Simulation summary

1. Na$_2$PdH$_2$ [I4/mmm], r2SCAN lattice parameters and atomic positions: PBEsol + Boltzmann transport with a constant mean free path (remark: the same calculation in r2SCAN missed its lab check; so anisotropic that a polycrystal's value can lie far from the mean) ordinary Hall coefficient for B ∥ a and ω$_{cτ}$ ≪ 1 at 295 K (R$_H$ < 0 for electrons) -32.4 ×10⁻¹⁰ m³/C, low-field ordinary Hall coeff. (295 K, B ∥ c, n-type negative) -12.0 ×10⁻¹⁰ m³/C, direction-averaged ordinary low-field Hall coefficient R$_H$ at 295 K (negative for electrons) -25.6 ×10⁻¹⁰ m³/C
2. sodium thallide [Cmcm], r²SCAN geometry, cell setting with c < b < a: r2SCAN+SOC + Boltzmann transport with a constant relaxation time (remark: the same calculation in r2SCAN missed its lab check on Hall coefficients for a constant mean free path; a component's sign depends on the scattering that is assumed; so anisotropic that a polycrystal's value can lie far from the mean) ordinary Hall coefficient for B ∥ a and ω$_{cτ}$ ≪ 1 at 295 K (R$_H$ < 0 for electrons) -0.825 ×10⁻¹⁰ m³/C, weak-field ordinary Hall coefficient at 295 K with the magnetic field along the b axis -9.04 ×10⁻¹⁰ m³/C, low-field ordinary Hall coeff. (295 K, B ∥ c, n-type negative) -2.88 ×10⁻¹⁰ m³/C, direction-averaged ordinary low-field Hall coefficient R$_H$ at 295 K (negative for electrons) -4.25 ×10⁻¹⁰ m³/C
3. tetragonal pentamolybdenum trisilicide, r2SCAN lattice parameters and atomic positions: HSE06 + Boltzmann transport with a constant mean free path (remark: the same calculation in r2SCAN missed its lab check) ordinary Hall coefficient for B ∥ a and ω$_{cτ}$ ≪ 1 at 295 K (R$_H$ < 0 for electrons) -2.04 ×10⁻¹⁰ m³/C, low-field ordinary Hall coeff. (295 K, B ∥ c, n-type negative) 2.22 ×10⁻¹⁰ m³/C, direction-averaged ordinary low-field Hall coefficient R$_H$ at 295 K (negative for electrons) -0.621 ×10⁻¹⁰ m³/C
4. LiHg3 [P63/mmc], r2SCAN structure: PBEsol + Boltzmann transport with a constant mean free path (remark: the same calculation in r2SCAN missed its lab check) ordinary Hall coefficient for B ∥ a and ω$_{cτ}$ ≪ 1 at 295 K (R$_H$ < 0 for electrons) -1.26 ×10⁻¹⁰ m³/C, low-field ordinary Hall coeff. (295 K, B ∥ c, n-type negative) -0.391 ×10⁻¹⁰ m³/C, direction-averaged ordinary low-field Hall coefficient R$_H$ at 295 K (negative for electrons) -0.973 ×10⁻¹⁰ m³/C